Computed values

At the GW (G0W0@PBEsol) level, akimotoite (MgSiO3) (R-3) (+3% biaxial strain in the (0001) plane) shows a calculated smallest valence-to-conduction band gap at the same k-point of 7.971 eV. Experimentally, unstrained MgSiO3 (enstatite, Pbca) has a band gap of 8.8 eV (300 K, normal-incidence specular reflectance).
According to HSE06@PBE, monoclinic AlGa3Sb4 (No. 8) ((001) plane strained biaxially by +1.2%) has a calculated smallest valence-to-conduction band gap at the same k-point of 0.690 eV.
At the PW91 level, monoclinic PdZrHfP (No. 11) shows a near-Fermi-level density of states (DOS, window half-width ≈ 0.2 eV) of 0.706 states/eV per atom.
At the SevenNet-0 (machine-learned potential) level, RePtSb (F-43m) (remark: doubtful: the cell is unstable against strain in DFT) shows a single-crystal elastic constant C11 of 140.8 GPa, a single-crystal elastic constant C12 of 186.1 GPa and a single-crystal elastic constant C44 of -8.91 GPa.